First-principles data

Al2Ru in Fddd, No. 70 (-1% biaxial strain parallel to (001)) was studied in DFT (PBEsol), where its total energy per atom referenced to zero strain equals 3.313 meV/atom and its avg. in-plane stress (+ = tension) equals -3.928 GPa.
Within DFT (PBEsol), ordered CdBeS0.5Se1.5 in Amm2, No. 38 is found to have a directionally averaged hole effective mass (harmonic mean) of 0.306 m₀, a Voigt–Reuss–Hill shear modulus of 27.96 GPa, a Hill-averaged Young's modulus of 73.54 GPa, a polycrystalline Poisson's ratio ν (Hill average) of 0.315 and a polycrystalline P-wave velocity of 4.540 km s⁻¹.